Simulation summary

Task: estimate the r2SCAN+rVV10 result for one Cs atom on free-standing graphene with a Stone-Wales defect (where it lands, in a periodic sheet of 72 atoms) (remark: the atom heals the defect).
Answer: work function of the atom-bearing side 2.07 eV

Task: estimate the r2SCAN-D4//ωB97X-D3(BJ) result for the dissociation of GeH₂F₂ into GeHF₂ and H in the gas phase (remark: not checked against measurements).
Answer: bond cleavage energy at 0 K 3.39 eV

Q: What does a collision-limit estimate on ωB97M-V//PBE0-D3(BJ) give for the gas-phase reaction InCpCl2 → InCl2 + Cp (remark: not checked against measurements)?
A: The upper-limit estimate of log10(k_∞ / s⁻¹) at T = 200 °C is -4.1, the upper-limit estimate of log10(k_∞ / s⁻¹) at T = 300 °C is 0.0 and the upper-limit estimate of log10(k_∞ / s⁻¹) at T = 400 °C is 3.0.

Task: estimate the harmonic transition-state theory on optB88-vdW//rev-vdW-DF2 result for bond scission in adsorbed SiBrI₂ yielding SiBrI* + I* on the Si/Ti-terminated (131) plane of the C54 polymorph of TiSi₂ (Miller indices for a < b < c) (remark: the same calculation in rev-vdW-DF2 missed its lab check on barriers).
Answer: log10(k_f/s⁻¹) at 200 °C 12.3, log10(k_f/s⁻¹) at 300 °C 12.3 and log10(k_f/s⁻¹) at 400 °C 12.3

Task: estimate the harmonic transition-state theory on RPBE//rev-vdW-DF2 result for the reaction O2* → 2 O* on Rh(111) precovered with 1.9 acac per nm² (1.57 nm² cell, acac: acetylacetonate).
Answer: log10(k_f/s⁻¹) at 200 °C 12.0, log10(k_f/s⁻¹) at 300 °C 12.2, log10(k_f/s⁻¹) at 400 °C 12.3 and log₁₀(k_−1/s⁻¹), reverse step, per site with θ = 1 for each reacting adsorbate, T = 300 °C -7.8

Task: estimate the r2SCAN on r2SCAN+rVV10 geometries result for a C atom (in C9H24HfN3O3; bonded to 3 H and N; one of 3 alike) of the adsorbed product of the step O-Hf(NEtMe)3* + O3 → O-Hf(NEtMe)2(NMeCHMe-OOOH)* (earlier: Hf(NEtMe)4 binds at O-H and loses NEtMe as HNEtMe) on hydroxylated m-HfO₂(1̄11) slab with 2.3 singly coordinated and 2.3 bridge-bonded OH groups per nm² of surface (surface concentration Γ = 0.76 nm⁻²) (remark: the product may have lower forms).
Answer: ground-state QTAIM charge of C 0.36 e, Bader charge on C in the core-hole state, including the charge of the hole -0.74 e, number of electrons gained by the adsorbate on core-hole formation from Bader analysis, which overestimates the charge transfer 0.18 and range of initial-state C 1s core-level shifts among like atoms (max − min) 0.22 eV

Q: What does rev-vdW-DF2 give for *CH₃CHC(O)CHC → *CH₂CHC(O)CHC + *H over Ru(0001) (remark: not checked against measurements)?
A: The reaction energy with each species adsorbed separately is -0.43 eV.

Task: estimate the LAK result for Cu7Cd4As [Pnnm] (r2SCAN structure, axes c < a < b).
Answer: v_F (Fermi-surface average) 6.34 ×10⁵ m/s

Q: What does r2SCAN ΔSCF on r2SCAN+rVV10 geometries give for a surface Al atom (bonded to 3 O, and to Cl of the adsorbate; 0.3 Å above the adsorbate-free surface's top heavy atom) beside intact adsorbed SiHCl3 on clean α-Al₂O₃(0001) slab (surface concentration Γ = 0.73 nm⁻²) (remark: its lab check passed, but had no case like this; its calibration, in a metal, may not carry over; at best metastable, as a reacted form is lower; a bond of the surface opens)?
A: The E_B(Al 2p3/2) (adsorbate-free surface E_vac = 0, calibrated to one experimental line) is 78.53 eV.

Task: estimate the PBE0-D3(BJ)//ωB97X-D3(BJ) result for the gas-phase ligand-exchange reaction B(CH₃)₃ + AlCl₃ → BCl(CH₃)₂ + Al(CH₃)Cl₂ (remark: not checked against measurements).
Answer: ΔH_r(T = 298 K) 38.7 kJ/mol

Task: estimate the r2SCAN result for Sm-doped tetragonal (P42/nmc) Hf₀.₅Zr₀.₅O₂ with Sm on 12.5% of cation sites and compensating vacancies on 3.12% of O sites (fully relaxed, single Hf₁₄Zr₁₄Sm₄O₆₂ SQS) (remark: not checked against measurements; the tetragonal cell is distorted, and is tetragonal only on average; nearer to cubic than to tetragonal).
Answer: smallest pseudocubic lattice constant 5.144 Å, length of the middle pseudocubic axis 5.161 Å and longest pseudocubic lattice parameter 5.163 Å

Q: What does r2SCAN+rVV10 give for the reaction MoO2(acac)2 → C10H13MoO6* + H* (by C-H scission; MoO2(acac)2 = bis(acetylacetonato)dioxomolybdenum) on bare (110) face of tungsten (1.48 nm² surface unit cell) (remark: other bonds change too)?
A: The d_TS(C–H) of the bond cleaved in the reaction is 1.45 Å, the lower bound on the imaginary frequency along the reaction coordinate at the transition state is 1073 1/cm and the zero-point energy correction to the transition-state energy relative to the separated reactants is -0.22 eV.